{"formula": "a free-standing (101) film of 8 cation layers cut from polar orthorhombic (Pca21) HfO2", "case": "polar axis c, with 3 HF taken up on each face per 36 Å² cell", "xc": "one-shot HSE06 on r2SCAN+rVV10 orbitals and geometries", "remark": "not checked against measurements; includes the effect of the field from its faces' net charge; the bare film is only metastable; it may have no barrier to the lower form; only metastable", "ΔE_ads per HF vs. the bare slab (exothermic if negative) [eV]": -1.927}
{"formula": "Rh", "sg": "Fm-3m", "case": "cleavage through a sheet of In on Rh sites in the (111) plane, 4.0 In per nm² or 1 per 4 primitive cells of the plane, neutral cell, cut between atomic planes 2.19 Å apart", "xc": "r2SCAN+rVV10 on r2SCAN geometries", "remark": "not checked against measurements; r2SCAN probably overstates the clean faces' magnetism", "change in the work of rigid separation from the pure host value, per indium atom [eV]": -0.86, "σ_max of the rigid traction–separation curve (estimated at the r²SCAN peak position) [GPa]": 33.0, "relative change in maximum cleavage stress with respect to the pristine crystal, estimated at the separation where the r²SCAN traction peaks [%]": -10.9}
{"formula": "rutile (titania)", "case": "aluminum substitutional on titanium (Al_{Ti}), net magnetization 2 μB (q = +1), 1 μB (q = 0)", "xc": "DD-r2SCAN", "remark": "depends on the cell's size; such values missed their lab check", "E_em for electron capture at q = +1 (vertical, if radiative) [eV]": 1.66}
{"formula": "zincblende aluminium phosphide", "sg": "F-43m", "case": "iodine substitutional on phosphorus (I_{P})", "xc": "r2SCAN with HSE06 band edges", "remark": "a charge may not be stable; such peaks were too low in GaN", "vertical emission energy for radiative hole capture by the +1 state [eV]": 1.58}
{"formula": "bare Co(0001)", "case": "ordered monolayer of the phosphonic acid C18H39O3P (R-PO(OH)2 → RPO3* + H2, R = octadecyl), 3.17 molecules per nm², 1 per cell", "xc": "BEEF-vdW on rev-vdW-DF2 geometries", "remark": "not checked against measurements", "reaction energy per molecule relative to the uncoated surface and gas-phase molecules (negative = favorable) [eV]": -1.65, "work function of the bare surface [eV]": 5.14}
{"formula": "SiCH₃ on the Ni-terminated (100) surface of δ-Ni₂Si (axes b < a < c) bearing 13.4 Si atoms per nm²", "case": "in-plane cell area 1.05 nm²", "xc": "rev-vdW-DF2", "remark": "this method missed its lab check on clean surfaces", "formation energy relative to CH₄(g), SiH₄(g) and H₂(g) [eV]": -0.24, "change in adsorption energy relative to the clean surface (positive = weaker binding) [eV]": 0.54}
{"formula": "amorphous InGaO_x (In/Ga = 1/2)", "case": "Ga atom (bonded to 5 O; to 4 O without the defect; 2.19 Å from the defect) at an O vacancy (charge +2; the missing O was bonded to 3 Ga; nearest metals Ga at 2.2 Å, Ga at 2.6 Å, Ga at 2.6 Å, Ga at 3.1 Å and Ga at 3.2 Å)", "xc": "LAK on r2SCAN geometries", "remark": "such values missed their lab check; a learned potential made the glass; includes a lasting rearrangement of the glass; the sign means little, as η is near 1", "⁷¹Ga C_Q [MHz]": -20.1}
{"formula": "bare Cu(100)", "case": "reaction Ti(NMe2)4 → Ti(NMe2)3* + NMe2* (dissociative adsorption), 1.01 nm² cell", "xc": "rev-vdW-DF2//r2SCAN+rVV10", "remark": "not checked against measurements", "binding energy before reaction (negative if bound) [eV]": -1.16, "reaction energy relative to the separated reactants [eV]": -0.70, "product energy referenced to the separated reactants, at the energetically preferred site found [eV]": -1.29}
{"formula": "bare α-Al2O3(0001)", "case": "C atom (bonded to H and 2 C; one of 5 alike) of intact adsorbed aniline, coverage 0.73 per nm²", "xc": "HSE06 ΔSCF on r2SCAN+rVV10 geometries", "remark": "not checked against measurements", "ΔE_B C 1s vs. gas-phase aniline C bonded to H and 2 C, mean over 5 such atoms [eV]": 0.82}
{"formula": "CdTe", "sg": "F-43m", "case": "cleavage on the (100) plane, cut between atomic planes 1.64 Å apart, with Te outermost on one side and Cd on the other", "xc": "PBEsol on rescaled r2SCAN geometries", "remark": "not checked against measurements; may be of another magnetic state; may depend on the slab's thickness", "ideal work of separation W_sep to create two unrelaxed surfaces [J m⁻²]": 2.29}
{"formula": "β-gallium(III) oxide", "sg": "C2/m", "case": "complex of a carbon substitutional on oxygen and a missing oxygen atom (C_{O}–v_{O}), at O sites with 3 Ga neighbors (average 1.91 Å) and 4 Ga neighbors (average 2.01 Å), spin moment 1 μB in the -1 charge state and 0 μB in the -2 charge state, with the -2 charge state in a metastable structure", "xc": "DD-r2SCAN", "remark": "one charge is never the lowest (negative U); the host also self-traps holes; such values missed their lab check", "free-to-bound emission linewidth at 0 K (hole capture in charge state -2) [eV]": 0.50}
{"formula": "amorphous SiO₂ with 1.4 free OH per nm²", "case": "reaction Si(SCH3)2* + CH3SH(g) → Si(SCH3)3* + H* (on O) at a top Si atom (originally bonded to 4 O), surface area of 1.45 nm² per cell", "xc": "RPBE//r2SCAN+rVV10", "remark": "not checked against measurements; a state is an ion pair, not a neutral adsorbed molecule; a state may be metastable; another Si also takes a fifth neighbour, which the equation doesn't show; one patch of a glass that a learned potential made; the site is in a strained three-membered ring; the surface is metastable, as it has a lower form", "ligand-uptake reaction energy [eV]": -0.32}
{"formula": "V_N near the Si₂N₂O/Si(001) interface", "case": "depth 1.4 Å from interface 1 into amorphous Si₂N₂O, site bonded to 3 Si, E_F at VBM(Si), relative to gas-phase N₂ molecules", "xc": "DFT (r2SCAN)", "remark": "one site in one model; includes a wider rearrangement of the stack; not checked against measurements", "E^f (q = -1) [eV]": 4.22}
{"formula": "one Ir atom on a free-standing graphene membrane with an O-substituted one-ring nanopore (6 C atoms missing, 6 rim atoms replaced by O)", "xc": "RPBE on r2SCAN+rVV10 geometries", "remark": "not checked against measurements; assumes that the spin changes freely; a lower state that displaces an atom of the sheet isn't counted", "out-of-plane migration barrier through the layer, starting at the deepest site [eV]": 1.46}
{"formula": "amorphous InGaZnO_x (In/Ga/Zn molar ratio 10/1/1)", "case": "Zn atom (bonded to 3 O; to 4 O without the defect; 2.74 Å from the defect) at an O vacancy holding one H (charge +1; as H on metal; the missing O was bonded to 3 In and 1 Zn; nearest metals In at 2.2 Å, In at 2.3 Å, Zn at 2.7 Å, In at 2.7 Å and Zn at 3.6 Å)", "xc": "DFT (r2SCAN)", "remark": "such values missed their lab check; a learned potential made the glass", "C_Q(⁶⁷Zn) [MHz]": 48.3, "asymmetry parameter of the nuclear quadrupole interaction": 0.24}
{"formula": "tetragonal STO", "case": "cobalt substitutional on titanium (Co_{Ti}), charge 0, spin 1/2, about C1 symmetry, nucleus: Co with 6 O at 1.82 to 1.95 Å, part of the defect and with the most spin", "xc": "PBEsol on HSE06 geometries", "remark": "transition-metal guests' couplings missed their lab check; some of the distortion may be the host's own; the orbital term is left out, and may be large", "isotropic HFC a_iso for cobalt-59 [MHz]": -107, "b(⁵⁹Co) (defined by A_∥ = a + 2b) [MHz]": -146}